DFT results

Formula, Space group, System, Theory, Result
Nb3TeI7, P3m1, n-type carriers, HSE06 with spin–orbit coupling, maximum power factor divided by relaxation time at 300 K 6.6 ×10¹⁰ W/(m K² s); maximum power factor divided by relaxation time at 600 K 12 ×10¹⁰ W/(m K² s); maximum power factor divided by relaxation time at 900 K 13 ×10¹⁰ W/(m K² s)
SrCuAs, P63/mmc, holes, HSE06 with spin–orbit coupling, peak relaxation-time-normalized power factor at 300 K with S at least 100 μV K⁻¹ in absolute value 3.5 ×10¹⁰ W/(m K² s)